HSE06 on r²SCAN geometries run on low-density amorphous structure of InGaZnO4 at 4.75 grams per cubic centimetre, O atom (bonded to 1 In and 2 Ga at 1.81 to 2.05 Å), defect-free, melt-quenched sample 1 (remark: such values missed their lab check; a learned potential made the glass) finished: ¹⁷O NMR quadrupolar coupling parameter C_Q = 4.57 MHz
HSE06 on r²SCAN geometries run on In-Ga-Zn oxide (amorphous, 4:2:3 metal atomic ratio), O atom (bonded to 3 In and 1 Zn; 3.21 Å from the defect) at interstitial H (charge +1; as a hydroxyl; nearest metals In at 2.7 Å, Ga at 2.7 Å, In at 2.8 Å, In at 2.8 Å and Ga at 3.2 Å) (remark: such values missed their lab check; a learned potential made the glass) finished: ¹⁷O NMR quadrupolar coupling parameter C_Q = 2.68 MHz